First-principles data

Task: estimate the HSE result for Y2Ge2O7 [C2/m] (+1% biaxial strain in the (001) plane).
Answer: lattice parameter a 7.044 angstrom, cell parameter along the b axis 9.250 angstrom, unit cell dimension c 4.913 angstrom, volumetric mass density 4.625 g cm⁻³, nearest-neighbor distance averaged over all atoms 1.840 angstrom and shortest Ge–neighbor distance in the first coordination shell 1.746 angstrom

Q: What does evGW0@r2SCAN give for orthorhombic MgZn$_{4}$Se$_{4}$Te [Imm2, No. 44]?
A: The calculated min. direct gap is 2.564 eV.